Task: estimate the PBEsol result for Ti diffusion along the [1-210] symmetric tilt boundary with a (10-12) boundary plane in hcp Ru (remark: the same calculation in r2SCAN missed its lab check; may depend on the cell's width).
Answer: energy barrier for Ti interstitial or interstitialcy migration along [10-1-1] 1.43 eV